First-principles data

monoclinic tantalum diarsenide in C2/m
functional: DFT (r2SCAN)
volume: 18.1 Å³ per atom

hexagonal C2 Ni1 W3 in P-6m2
functional: a learned potential, on a structure that the potential relaxed and DFT didn't
volume after relaxation with a machine-learning interatomic potential instead of DFT: 11.55 Å³ per atom
formation energy from a machine-learning potential on its own relaxed structure without DFT relaxation: 0.013 eV atom⁻¹
MLIP energy above competing phases (MLIP-relaxed structure, no DFT relaxation): 155 meV atom⁻¹

Ba15EuNi16O32 in Pm
functional: HSEsol
remark: the magnetic order is undecided
maximum on-site magnetic moment: 6.75 μB
magnetization: 0.08 T

NaMg15Hf15CrB64 in P6/mmm
functional: DFT (r2SCAN)
theoretical energy gap: 0.00 eV

orthorhombic Au1 Hg2 Sn1 in Cmce
functional: r²SCAN+rVV10
magnetization M: 0.00 μB/atom

TiFeCo2 in P4/mmm
functional: DFT (r2SCAN)
formation energy: -0.30 eV atom⁻¹

hexagonal Na1 S3 Y2 in P63/mmc
functional: DFT (r2SCAN)
volume: 22.3 Å³ per atom

triclinic Ca1 Mg1 Mo6 S8 in P-1
functional: r²SCAN+rVV10
magnetization M: 0.00 μB/atom

tetragonal Co2 P2 Sc1 (103) surface in I4/mmm
functional: DFT (r2SCAN)
WF: 4.08 eV

orthorhombic Br2 Cl1 Tl1 in Pnna
functional: r²SCAN+rVV10
formation energy: -0.69 eV atom⁻¹

orthorhombic La2 S2 Se1 in Pnma
functional: HSE06+D3
magnetization M: 0.00 μB/atom

orthorhombic Pt1 Si2 (110) surface in Pnnm, slab: large
functional: RPBE
RPBE E_ad(CO): -0.39 eV